aluminum nitride, interstitial nitrogen complexed with a scandium atom occupying an aluminum lattice site, charge 0, spin 1/2, about Cs symmetry, nucleus: N with 1 N at 1.34 Å, 2 Al at 1.81 to 2.03 Å and 1 Sc at 2.08 Å, part of the defect and with the most spin, mean of 2 alike by PBEsol on HSE06 geometries -> a_iso(¹⁴N) 11.5 MHz, ¹⁴N dipolar HFCC A_dip (A∥ = A_iso + 2A_dip) 19.8 MHz, ¹⁴N nuclear quadrupole coupling constant -3.74 MHz, N↑ − N↓ in the atom's Voronoi cell 0.375 electrons